* orthorhombic calcium nickel hydride (Ca$_2$NiH$_4$) (space group No. 65), cadmium on the calcium site, 1-in-8 replacement: PBEsol D(E) averaged from about 0.4 eV below to about 0.4 eV above E$_F$ 0.272 states/eV per atom
* trigonal ZrPtS$_2$Se$_2$ (space group No. 156), neutral selenium vacancy (next to 3 Pt), 24-atom host supercell: rev-vdW-DF2 D(E) averaged from about 0.4 eV below to about 0.4 eV above E$_F$ 0.279 states/eV per atom
* tetragonal rutile VO$_2$, tungsten on the vanadium site, doped at 1 in 8, biaxially strained by +1.6% in the (001) plane: PBEsol D(E) averaged from about 0.4 eV below to about 0.4 eV above E$_F$ 0.498 states/eV per atom, electron spin polarization in an energy window around E$_F$ 65.25 %, total spin magnetic moment of the cell 8.781 Bohr magnetons, maximum site-projected spin moment 1.242 Bohr magnetons
* trigonal ordered PtTe$_{1.75}$S$_{0.25}$ (space group No. 156): LDA D(E) averaged from about 0.4 eV below to about 0.4 eV above E$_F$ 0.380 states/eV per atom
* SrAl4 (space group I4/mmm), neutral Sr vacancy, 25-atom cell: r2SCAN D(E) averaged from about 0.4 eV below to about 0.4 eV above E$_F$ 0.256 states/eV per atom
* trigonal Ge$_2$SbGaTe$_5$ (space group No. 156): LDA D(E) averaged from about 0.4 eV below to about 0.4 eV above E$_F$ 0.372 states/eV per atom
* hexagonal Ti$_3$C$_2$Si (space group No. 194), nitrogen on the carbon site, N doping level: 25%: PBEsol D(E) averaged from about 0.4 eV below to about 0.4 eV above E$_F$ 0.338 states/eV per atom
* trigonal Ta$_2$Nb$_2$CN$_3$ (space group No. 156): vdW-DF D(E) averaged from about 0.4 eV below to about 0.4 eV above E$_F$ 0.327 states/eV per atom
* hexagonal ordered Hf$_{0.5}$Zr$_{0.5}$N (space group No. 187), oxygen on the nitrogen site, 25% O doping, -1.2% biaxial strain in the (0001) plane: PW91 D(E) averaged from about 0.4 eV below to about 0.4 eV above E$_F$ 0.312 states/eV per atom
* monoclinic zirconium aluminum carbide (Zr$_5$Al$_2$C$_3$) (space group No. 12), neutral aluminum vacancy, 30-atom host supercell: PBE D(E) averaged from about 0.4 eV below to about 0.4 eV above E$_F$ 0.415 states/eV per atom
* monoclinic SnSi$_5$C$_3$Ge$_3$ (space group No. 8), phosphorus on the germanium site (site 2 of 3), P doping level: 16.7%: PBE+D3 D(E) averaged from about 0.4 eV below to about 0.4 eV above E$_F$ 0.164 states/eV per atom
* CoFe (space group C2/m), Ni substituting for Co (8-fold site), 12.5% Ni: PBE D(E) averaged from about 0.4 eV below to about 0.4 eV above E$_F$ 0.848 states/eV per atom, electron spin polarization in an energy window around E$_F$ -57.37 %, total spin magnetic moment of the cell 34.17 Bohr magnetons, maximum site-projected spin moment 2.707 Bohr magnetons